Computed values

[r2SCAN + one-dimensional multiphonon theory with HSE06 coupling] β-Ga2O3 [C2/m], Mo on Ga's site, on the Ga site with 4 O neighbours at a mean 1.84 Å, net spin 0 μB at charge +3 and 1 μB at charge +2, in a metastable form at charge +2 (remark: the host also self-traps holes; the repulsion is overstated; such values missed their lab check badly, and real capture can be far faster): direct multiphonon capture cross-section at 300 K (hole capture at charge +2) = 8.5e-24 cm²
[HSE06-D3(BJ)//r2SCAN+rVV10] bare wurtzite ZnO(10-10), etch step (*F)(*O)3ZnF → the surface without it + ZnF2(g) (ZnF2 leaving; once the site has reacted with 2 HF), 1.34 nm² cell: computed gap of the thin slab with its surface states (before the step) = 2.55 eV, highest occupied level of the slab (before the step, relative to vacuum) = -7.17 eV, lowest unoccupied level of the slab (before the step, relative to vacuum) = -4.62 eV, computed gap of the thin slab with its surface states (after the step, with any gaseous product gone) = 2.52 eV, highest occupied level of the slab (after the step, with any gaseous product gone, relative to vacuum) = -6.20 eV, lowest unoccupied level of the slab (after the step, with any gaseous product gone, relative to vacuum) = -3.68 eV
[ωB97M-V//r2SCAN+rVV10] SiO₂(101) surface (α-cristobalite) bearing 4.9 OH/nm² as single silanols, reaction O-SiH2(NEt2)* + O3 → O-SiH(NEt2)(OOOH)* (oxidant's insertion; following O-H* + SiH2(NEt2)2 → O-SiH2(NEt2)* + HNEt2; the grafted Si is bonded to one O of the surface), 1.63 nm² supercell (remark: not checked against measurements): adsorption energy before reaction (negative if bound) = -0.02 eV, reaction energy (from the separated reactants to the product) = -3.92 eV, reaction energy (from the separated reactants to the product, at the best site found) = -4.23 eV
[HISS] interstitial H in amorphous In-Ga-Sn oxide (In:Ga:Sn = 4:1:1), mean over sites (remark: a learned potential made the glass; not checked against measurements; in r2SCAN it would probably ionise first at most sites): lowest single-hop barrier (charge -1, H moves among the metals) = 0.96 eV